wolframite-type TaScO4 was studied in PBE, where its mean Sc-site bond distance (CN = 6) equals 2.136 angstrom.

Within r²SCAN, SnGeScSb3Te8 (Pm) is found to have a mean Sc-site bond distance (CN = 6) of 3.004 angstrom.

Within PBEsol, LuScO3 (No. 11) is found to have a mean Sc-site bond distance (CN = 6) of 2.169 angstrom.

Within PBE, Sc2GeSiO7 (No. 8) is found to have a mean Sc-site bond distance (CN = 6) of 2.146 angstrom.